Within harmonic transition-state theory on RPBE//rev-vdW-DF2, CH₂C(CH)CH₂* dissociation to CH₂C(C)CH₂* + H* at the (0001) surface of ruthenium is found to have a log10 of the forward rate coefficient in s⁻¹ at 200 °C of 10.8, a log10 of the forward rate coefficient in s⁻¹ at 300 °C of 11.2, a log10 of the forward rate coefficient in s⁻¹ at 400 °C of 11.5 and a base-10 logarithm of the per-site reverse rate constant in s⁻¹ at 300 °C and unit coverages of 8.0.
Within harmonic transition-state theory on rev-vdW-DF2, the step acac + O → CH₃C(O)CHC(CH₂)O + OH with all species adsorbed on nickel (111) (acac: acetylacetonate) (remark: this method missed its lab check on barriers; no saddle was found on the path) is found to have a base-10 logarithm of the per-site forward rate constant in s⁻¹ at 200 °C and unit coverages of 3.4, a base-10 logarithm of the per-site forward rate constant in s⁻¹ at 300 °C and unit coverages of 5.2, a base-10 logarithm of the per-site forward rate constant in s⁻¹ at 400 °C and unit coverages of 6.5 and a base-10 logarithm of the per-site reverse rate constant in s⁻¹ at 300 °C and unit coverages of 6.2.
SiH₂CH₃* dissociation to SiHCH₃* + H* on the CoSi(100) surface exposing both Co and Si was studied in harmonic transition-state theory on rev-vdW-DF2 (remark: this method missed its lab check on barriers), where its log10 of the forward rate coefficient in s⁻¹ at 200 °C equals 12.2, its log10 of the forward rate coefficient in s⁻¹ at 300 °C equals 12.4, its log10 of the forward rate coefficient in s⁻¹ at 400 °C equals 12.5 and its base-10 logarithm of the per-site reverse rate constant in s⁻¹ at 300 °C and unit coverages equals 11.8.
H atom transfer from adsorbed CH₃NCH₂ to the Si-terminated Mo₃Si(110) surface, leaving CH₃NCH* was studied in harmonic transition-state theory on RPBE//rev-vdW-DF2, where its log10 of the forward rate coefficient in s⁻¹ at 200 °C equals 7.2, its log10 of the forward rate coefficient in s⁻¹ at 300 °C equals 8.3, its log10 of the forward rate coefficient in s⁻¹ at 400 °C equals 9.2, its base-10 logarithm of the per-site reverse rate constant in s⁻¹ at 300 °C and unit coverages equals 11.2 and its log10 of the reactive sticking coefficient at 300 °C equals -4.4.
Within harmonic transition-state theory on optB88-vdW//rev-vdW-DF2, breakdown of Al(CH₂CHCH₂)(CH₃)₂ already adsorbed on Al/Ir-terminated IrAl(110) into Al(CH₂CHCH₂)(CH₃)* and CH₃* (remark: the same calculation in rev-vdW-DF2 missed its lab check on barriers; close to its periodic image, so may depend on the cell's size) is found to have a log10 of the forward rate coefficient in s⁻¹ at 200 °C of 9.4, a log10 of the forward rate coefficient in s⁻¹ at 300 °C of 10.1, a log10 of the forward rate coefficient in s⁻¹ at 400 °C of 10.6, a base-10 logarithm of the per-site reverse rate constant in s⁻¹ at 300 °C and unit coverages of 7.3 and a log10 of the reactive sticking coefficient at 300 °C of 0.0.
Within harmonic transition-state theory on optB88-vdW//rev-vdW-DF2, CH₃N(CH₃)CHC(CH₂)O* dissociation to CH₃N(CH₂)CHC(CH₂)O* + H* at the (111) surface of copper (remark: the same calculation in rev-vdW-DF2 missed its lab check on barriers) is found to have a log10 of the forward rate coefficient in s⁻¹ at 200 °C of 5.3, a log10 of the forward rate coefficient in s⁻¹ at 300 °C of 6.6, a log10 of the forward rate coefficient in s⁻¹ at 400 °C of 7.6 and a base-10 logarithm of the per-site reverse rate constant in s⁻¹ at 300 °C and unit coverages of 10.6.
Within harmonic transition-state theory on RPBE//rev-vdW-DF2, Br loss from SiBr₄* to give SiBr₃* and Br* on the Si-terminated (210) facet of HfSi (axis convention b < c < a) (remark: the reactant is unbound in this method, so this means little) is found to have a log10 of the forward rate coefficient in s⁻¹ at 200 °C of 10.4, a log10 of the forward rate coefficient in s⁻¹ at 300 °C of 10.8 and a log10 of the forward rate coefficient in s⁻¹ at 400 °C of 11.1.
H atom transfer from adsorbed SiHCl to the Si-terminated NbSi₂(101̄2) surface, leaving SiCl* was studied in harmonic transition-state theory on RPBE//rev-vdW-DF2, where its log10 of the forward rate coefficient in s⁻¹ at 200 °C equals 11.9, its log10 of the forward rate coefficient in s⁻¹ at 300 °C equals 12.1, its log10 of the forward rate coefficient in s⁻¹ at 400 °C equals 12.3 and its base-10 logarithm of the per-site reverse rate constant in s⁻¹ at 300 °C and unit coverages equals 9.4.
NHNH* dissociation to NHN* + H* at the (321) surface of molybdenum was studied in harmonic transition-state theory on rev-vdW-DF2 (remark: this method missed its lab check on barriers), where its log10 of the forward rate coefficient in s⁻¹ at 200 °C equals 3.9, its log10 of the forward rate coefficient in s⁻¹ at 300 °C equals 5.5, its log10 of the forward rate coefficient in s⁻¹ at 400 °C equals 6.7, its base-10 logarithm of the per-site reverse rate constant in s⁻¹ at 300 °C and unit coverages equals 0.1 and its log10 of the reactive sticking coefficient at 300 °C equals 0.0.
breakdown of CH₂NH₂ already adsorbed on Al/Rh-terminated RhAl(110) into CH₂* and NH₂* was studied in harmonic transition-state theory on r2SCAN+rVV10//rev-vdW-DF2 (remark: the same calculation in rev-vdW-DF2 missed its lab check on barriers), where its log10 of the forward rate coefficient in s⁻¹ at 200 °C equals 1.8, its log10 of the forward rate coefficient in s⁻¹ at 300 °C equals 3.9, its log10 of the forward rate coefficient in s⁻¹ at 400 °C equals 5.3 and its base-10 logarithm of the per-site reverse rate constant in s⁻¹ at 300 °C and unit coverages equals 3.5.
the reaction Pt(CH3)(Cp)* → Pt(Cp)* + CH3* on Si-terminated PtSi(011) (axes b < a < c) was studied in harmonic transition-state theory on rev-vdW-DF2 (remark: this method missed its lab check on barriers; the surface itself rearranges; the saddle is mainly another motion than the bond's breaking), where its log10 of the forward rate coefficient in s⁻¹ at 200 °C equals 9.6, its log10 of the forward rate coefficient in s⁻¹ at 300 °C equals 10.2 and its log10 of the forward rate coefficient in s⁻¹ at 400 °C equals 10.6.
Within harmonic transition-state theory on RPBE//rev-vdW-DF2, the reaction Ni(CH2CHCH2)(Cp)* → Ni(cyclo[CCHCHCHCH])(CH2CHCH2)* + H* on Al/Ni-terminated NiAl(110) (remark: the reactant is unbound in this method, so this means little) is found to have a log10 of the forward rate coefficient in s⁻¹ at 200 °C of -0.6, a log10 of the forward rate coefficient in s⁻¹ at 300 °C of 1.6 and a log10 of the forward rate coefficient in s⁻¹ at 400 °C of 3.1.